Calculated properties

* bare (0001) face of ruthenium, reaction MoO2Cl2 → MoOCl2* + O* at a full inhibitor layer of butanethiol (bound by BuSH → C4H9S* + ½ H2; 5.7 per nm²), less one molecule per cell,, 1.57 nm² cell: r2SCAN+rVV10 (remark: not checked against measurements; the inhibitors move aside, over an unknown barrier; the top may be a constrained point on the way into the layer) TS energy relative to separated reactants -0.32 eV, ΔE‡ shift of the TS level by the inhibitor (inhibited − uninhibited, best site on each) 2.74 eV
* amorphous SiO2 surface bearing 4.1 OH groups per nm², reaction [C4H12NSi]* + Mo(CO)6 → [C4H12NSi]Mo(CO)5* + CO at a full inhibitor layer of bis(dimethylamino)dimethylsilane (bound by SiMe2(NMe2)2 + H* → SiC4H12N* + C2H7N; 2.1 per nm²), less one molecule per cell,, 1.45 nm² cell: ωB97M-V//r2SCAN+rVV10 (remark: not checked against measurements; an unconfirmed saddle; one patch of a glass that a learned potential made; the reference layer relaxed to a lower form; the slab has a lower form) TS energy relative to separated reactants 1.07 eV, reaction barrier from the adsorbed state 1.72 eV
* amorphous Al2O3 surface bearing 7.2 OH groups per nm², reaction O-H* + MoCl5 → O-MoCl4* + HCl at a full inhibitor layer of butylsilane (bound by SiH3(nBu) + H* → SiC4H11* + H2; 2.7 per nm²), less one molecule per cell,, 1.11 nm² cell: r2SCAN+rVV10 (remark: not checked against measurements; one patch of a glass that a learned potential made; the slab has a lower form) TS energy relative to separated reactants -0.29 eV, reaction barrier from the adsorbed state 0.98 eV, ΔE‡ shift of the TS level by the inhibitor (inhibited − uninhibited, best site on each) 1.03 eV, reaction energy to the adsorbed products, relative to the separated reactants -0.77 eV, overall reaction energy, separated reactants to separated products -0.58 eV
* Si3N4 in non-crystalline form, reaction Si-N + H2S → Si-SH + H-N of one molecule with one Si-N bond, mean over 3 typical bonds: PBE0-D3(BJ) on r2SCAN+rVV10 geometries (remark: barely checked against measurements; a learned potential made the glass; probably about 0.2 eV too low, to judge by coupled cluster on molecules; many such bonds gave no path; at some sites the attacked bond doesn't fully break; at some sites the search may have missed a lower form; at some sites a higher saddle may lie on the way) relative TS energy ΔE_TS (w.r.t. the gas-phase reactant and guest-free glass) 4.16 eV